Computed values

DFT-LDA predicts that yttrium scandium aluminum nitride (YSc3AlN5) [R3m] has an average volume per atom of 10.9 Å3/atom.